{"compound": "Ti₃Mo₂Rh", "space_group": "P4/mmm", "method": "r²SCAN", "energy of formation [eV per atom]": -0.4}
{"compound": "Sr₂CuI₆", "space_group": "C2/m", "method": "GGA-PBEsol", "remark": "doubtful: it includes the strain energy of another functional's geometry", "energy of formation [eV per atom]": -1.3}
{"compound": "Co₃AlNi₂", "space_group": "P3m1", "method": "r²SCAN", "lowest optical phonon at the zone centre (negative if imaginary) [cm⁻¹]": 78.01}
{"compound": "Al₄PAsSb₂", "space_group": "R3m", "system": "strained +3.6% in shear between [1-100] and [11-20]", "method": "r²SCAN", "remark": "without LO-TO splitting", "top optical phonon [cm⁻¹]": 424}
{"compound": "HgPbS2", "space_group": "P-4m2", "system": "at 1 GPa", "method": "DFT-LDA", "remark": "without LO-TO splitting", "top optical phonon [cm⁻¹]": 265}
{"compound": "InAlPAs", "space_group": "Pmm2", "system": "uniaxially strained by -1.5% along [001]", "method": "evGW0@r²SCAN", "computed band gap [eV]": 1.8}
{"compound": "AgCu₃Al₄", "space_group": "Cmmm", "method": "MACE-MPA-0 (machine-learned potential)", "remark": "without LO-TO splitting", "top optical phonon [cm⁻¹]": 279}
{"compound": "BeAg₂PbTe₃Se", "space_group": "P1", "method": "r²SCAN", "lowest optical phonon at the zone centre (negative if imaginary) [cm⁻¹]": 29.66}
{"compound": "Ti₆Ga₂C", "space_group": "P4/mmm", "system": "uniaxial [001] strain of +2%, laterally clamped", "method": "GGA-PBEsol", "lowest optical phonon at the zone centre (negative if imaginary) [cm⁻¹]": 133.6}
{"compound": "BaCd₂AgZn", "space_group": "I4mm", "method": "HSE", "bulk modulus [GPa]": 38}
{"compound": "In₂Ti₂O₇", "space_group": "C2/m", "method": "CAM-B3LYP+SOC", "computed smallest direct gap [eV]": 7.952}
{"compound": "HfTa₂NbC₄", "space_group": "Pmmm", "method": "PBEsol+DMFT", "largest lasting moment of a d shell in the paramagnet [μB]": 0.076, "largest instantaneous moment of a d shell [μB]": 1.655, "mass enhancement of the quasiparticles": 1.018}
{"compound": "NaYRuH₆", "space_group": "F-43m", "system": "-2.4% (111) biaxial strain", "method": "GGA-PBEsol", "remark": "without LO-TO splitting", "top optical phonon [cm⁻¹]": 1859}
{"compound": "WMoIrCo", "space_group": "Pmmm", "system": "+2.4% (001) biaxial strain", "method": "PET-OMat-S (machine-learned potential)", "energy relative to the unstrained cell [meV/atom]": 20.16, "mean in-plane stress, positive in tension [GPa]": 9.379}
{"compound": "Pd₂In₃", "space_group": "P-3m1", "system": "-1.6% (0001) biaxial strain", "method": "HSE", "remark": "doubtful: the k-mesh, or the interpolation on it, may be too coarse", "energy relative to the unstrained cell [meV/atom]": 5.140, "mean in-plane stress, positive in tension [GPa]": -2.341}
{"compound": "CaAuAs", "space_group": "I4₁md", "method": "GGA-PBEsol", "density of states within about 0.2 eV of the Fermi level [states/eV per atom]": 0.327, "energy relative to the P63mc structure [meV/atom]": 75.38}
{"compound": "Sr2BiCl", "space_group": "R-3m", "method": "BEEF-vdW", "remark": "without LO-TO splitting", "top optical phonon [cm⁻¹]": 126}
{"compound": "ZrTiSb2", "space_group": "R-3m", "method": "GGA-PBEsol", "energy of formation [eV per atom]": -0.5}
{"compound": "HfZr₂", "space_group": "P6/mmm", "system": "-0.5% (0001) biaxial strain", "method": "SevenNet-l3i5 (machine-learned potential)", "lowest optical phonon at the zone centre (negative if imaginary) [cm⁻¹]": 35.06}
{"compound": "Ca₃Mn₂O₅", "space_group": "Immm", "method": "r²SCAN+rVV10", "net moment [μB per atom]": 0.7}
{"compound": "cubic tetranickel nitride", "system": "-2.4% (001) biaxial strain", "method": "DFT-LDA", "density of states within about 0.2 eV of the Fermi level [states/eV per atom]": 1.571, "spin polarisation near the Fermi level [%]": -26.53, "largest spin moment on one atom [μB]": 0.509, "energy relative to the unstrained cell [meV/atom]": 18.85, "mean in-plane stress, positive in tension [GPa]": -13.46}
{"compound": "RhPtAl2", "space_group": "Cmmm", "system": "on the lattice of RhNiAl2", "method": "HSE", "remark": "doubtful: it relaxed to a cell whose proportions differ from the given one's by over 8%; without LO-TO splitting", "top optical phonon [cm⁻¹]": 394}
{"compound": "TaNbAsP₃", "space_group": "P1", "method": "HSE", "volume [Å³ per atom]": 16}
{"compound": "Ga₂Al₃P₅", "space_group": "R3m", "method": "PET-OMat-S+D3(BJ) (machine-learned potential)", "volume [Å³ per atom]": 20}
{"compound": "In₃NAs₂", "space_group": "P3m1", "system": "+2% biaxial strain parallel to (10-10), zero out-of-plane strain", "method": "GGA-PBEsol", "density of states within about 0.2 eV of the Fermi level [states/eV per atom]": 0.144, "energy relative to the unstrained cell [meV/atom]": 8.828, "mean in-plane stress, positive in tension [GPa]": 2.874}
{"compound": "gallium arsenate", "space_group": "I-4", "method": "DD-r²SCANH", "computed band gap [eV]": 8.0}
{"compound": "GaGeS", "space_group": "C2/m", "method": "rVV10", "volume [Å³ per atom]": 23}
{"compound": "RuAl₂", "space_group": "I4/mmm", "system": "uniaxial [001] strain of +2.25%, laterally clamped", "method": "N12", "lowest optical phonon at the zone centre (negative if imaginary) [cm⁻¹]": 225.2}
{"compound": "HZnOF", "space_group": "Pnma", "system": "strained +1.5% in shear between [100] and [010]", "method": "HSE", "computed smallest direct gap [eV]": 4.763, "energy relative to the unstrained cell [meV/atom]": 0.219, "shear stress [GPa]": 0.489}
{"compound": "Ga₈As₇Sb", "space_group": "P-4m2", "system": "using the In₈As₇Sb cell parameters", "method": "HSE", "computed band gap [eV]": 0.0}
{"compound": "ScPtC₂", "space_group": "P4/nmm", "method": "r²SCAN", "density [g/cm³]": 8.884, "mean distance to the nearest neighbour [Å]": 1.778, "lattice constant a [Å]": 3.649, "lattice constant c [Å]": 7.415, "mean distance from the Pt site to its 4 nearest neighbours [Å]": 2.271}
{"compound": "Al₂ZrO₅", "space_group": "Cmcm", "method": "PBEsol+U", "computed band gap [eV]": 4.8}